Simulation summary

According to DFT-r2SCAN, amorphous B15Co55Fe22Ga8 (remark: a learned potential made the glass) has a dens. of 8.15 g/cm3. At the r2SCAN with HSE06's shift level, amorphous Si0.64Mg0.14Zn0.14Al0.08O1.68 (remark: a learned potential made the glass) shows a computed Tauc bandgap E_g of 5.325 eV and a real part of the refractive index at 633 nm of 1.558. According to r2SCAN+rVV10, amorphous B45Si39H16 at 1.946 g/cm³ (remark: a learned potential made the glass) has an isochoric specific heat capacity from harmonic phonons at 100 K of 0.275 J g⁻¹ K⁻¹, an isochoric specific heat capacity from harmonic phonons at 150 K of 0.468 J g⁻¹ K⁻¹, an isochoric specific heat capacity from harmonic phonons at 200 K of 0.641 J g⁻¹ K⁻¹, an isochoric specific heat capacity from harmonic phonons at 250 K of 0.790 J g⁻¹ K⁻¹, an isochoric specific heat capacity from harmonic phonons at room temperature of 0.913 J g⁻¹ K⁻¹ and an isochoric specific heat capacity from harmonic phonons at 400 K of 1.09 J g⁻¹ K⁻¹. At the r2SCAN+rVV10 level, amorphous Sn0.75W0.13In0.12O2.07 (remark: a learned potential made the glass) shows an average Born effective charge of In of 3.49 e, an average Born effective charge of O of -2.11 e, an average Born effective charge of Sn of 4.23 e and an average Born effective charge of W of 5.90 e.